Calculated properties

* BiGeSbTe4, two-dimensional (2D) nanosheet: DFT-PBE (remark: doubtful) ionization potential 4.6 eV
* rutile NbO2: DFT-PBE (remark: doubtful: it includes the strain energy of another functional's geometry) formation energy -2.5 eV/atom [experiment: formation enthalpy -190.9 kcal/mol, or -2.759 eV/atom (tetragonal, TiO2 type, 298 K)]
* CdS2Zn in P-4m2, tetragonal, (001) in-plane biaxial strain of +1.5%: DFT-PBEsol energy relative to the unstrained cell 1.873 meV/atom, mean in-plane stress, positive in tension 0.996 GPa
* GaIn3Se4 in P3m1, trigonal, [11-20] axis strained uniaxially by -1%: HSE06@PBE theoretical smallest direct gap 1.024 eV
* AlAs3In2 in I-4m2, tetragonal: hybrid DFT (HSE06) theoretical band gap 0.9 eV
* GaIn7Se7Zr in P3m1, trigonal: DFT (r2SCAN) (remark: doubtful: it includes the strain energy of another functional's geometry) formation energy -0.5 eV/atom
* TaW2 in I4/mmm, tetragonal: DFT-PBE density of states within about 0.2 eV of the Fermi level 0.378 states/eV per atom, mean Fermi velocity 8.259 10⁵ m/s
* Ag2GeHgS4 in I-4, tetragonal: DFT-PBEsol density 5.673 g/cm³, mean distance to the nearest neighbour 2.353 Å, lattice constant a 5.709 Å, lattice constant c 11.08 Å, mean distance from the Hg site to its 4 nearest neighbours 2.549 Å [experiment: Ag2GeHgS4 (orthorhombic): density 5.629 g/cm³ (calculated from X-ray cell)]
* fcc Ir in Fm-3m: DFT-PBEsol density of states within about 0.2 eV of the Fermi level 0.898 states/eV per atom, mean Fermi velocity 8.019 10⁵ m/s, shear modulus (Hill average) 242.8 GPa, Young's modulus (Hill average) 603.6 GPa, elastic constant C11 645.3 GPa, elastic constant C12 264.0 GPa [experiment: shear modulus 208.88 GPa (A1 (fcc)), Young's modulus 524 GPa (fcc), C11 580 GPa (fcc, 298 K), C12 242 GPa (single crystal, 300 K)]
* CdO6Sn5 in Cmm2, orthorhombic: rVV10 formation energy -1.4 eV/atom
* 1T-HfS2 in P-3m1, trigonal: PET-OMat-S+D3(BJ) (machine-learned potential) shear modulus (Hill average) 29.24 GPa, Young's modulus (Hill average) 71.28 GPa, elastic constant C11 138.9 GPa, elastic constant C12 29.70 GPa, elastic constant C13 10.23 GPa, elastic constant C33 51.52 GPa
* Nd2Mn3Sb3O14 in C2/m: PBE+U volume 13 Å³/atom